Computed values

| Formula | Space group | System | Functional | Result |
|---|---|---|---|---|
| KBeAlAsP(001) surface | #44 | - | r2SCAN+rVV10 | surface formation energy 0.5 J/m2 |
| V4CAs3 | P63/mmc | (20-21) surface | DFT-PBEsol | surface formation energy 2.1 J/m2 |
| HgNiPtO4 | #91 | - | r2SCAN+U | total magnetic moment per atom 0.0 μB per atom |
| Mg30CoTiO32 | #123 | - | Boltzmann equation in r2SCAN+U | average phonon linewidth-to-frequency ratio at room temperature from the Boltzmann transport equation with r2SCAN+U 0.80 % |
| La8CN6 | Fm-3m | - | a learned potential, Reuss's bound at 300 K, on a structure that the potential relaxed and DFT didn't | MLIP-predicted bulk modulus (Reuss average) at room temperature 101.4 GPa |
| Al2V2S5 | #160 | - | r2SCAN+rVV10 | mean atomic volume 19 Å^3/atom |
| W2Re2Al3 | #139 | - | DFT-r2SCAN | enthalpy of formation -0.2 eV per atom |
| Sc4Rh3Ir | Im-3m | (110) surface | DFT-r2SCAN | surface formation energy 1.9 J/m2 |